Computed values

fluorite-type scandium dihydride(110) surface, thickness t = 8.4 Å
functional: PBEsol
γ_surf: 1.44 J m⁻²